According to r2SCAN meta-GGA, a Zn atom (neighbours O at 1.87, 1.90 and 1.95 Å; nearest metal Ga at 3.21 Å) in amorphous InGaZnO4 with a low mass density of 4.75 g cm⁻³ (defect-free, melt-quenched sample 4) (remark: not checked against measurements; a learned potential made the glass) has an initial-state Zn 1s core-level binding energy shift relative to the Zn average in the defect-free film of 0.42 eV.
According to r2SCAN meta-GGA, a Zn atom (neighbours O at 1.88, 1.90 and 1.90 Å; nearest metal Zn at 2.83 Å; 2.55 Å from the defect) at an O vacancy (charge +2; the missing O was bonded to 3 In and 1 Zn; nearest metals In at 2.3 Å, Zn at 2.5 Å, In at 2.7 Å, In at 3.2 Å and In at 3.3 Å) in amorphous ternary oxide containing indium and zinc in a mole ratio of 1 to 2 (remark: not checked against measurements; a learned potential made the glass; without the cell's charged background, about 0.2 eV higher per unit of positive charge; with the core hole its sign may differ) has an initial-state Zn 1s core-level binding energy shift relative to the Zn average in the defect-free film of 0.74 eV and a Zn 1s binding energy shift without final-state effects, relative to the same atom in the absence of the defect of 1.03 eV.